DFT results

r2SCAN+rVV10 predicts that Al4P2AsSb (P3m1) has a hole effective mass m_h* harmonically averaged over directions of 0.290 mₑ. HSE06 predicts that Cd on the Au site (Cd_Au) in Ba₃Au₂Zn₂As₄ (P3̄m1) (1-in-6 replacement) (remark: doubtful) has a total magnetization of the cell of 0.499 Bohr magnetons and a maximum local spin moment of 0.041 Bohr magnetons. PBEsol predicts that neutral antisite Pd on the Cu sublattice (Pd_Cu) in Pd₂CuIn (I4/mmm) (32-atom supercell, elemental reference states) has a defect formation energy of -0.28 eV. MACE-MPA-0 (machine-learned potential) gives a neutral Ca vacancy in CaPb2Te3 (P-3m1) (24-atom cell, from the pure elements) a defect formation energy of 4.06 eV.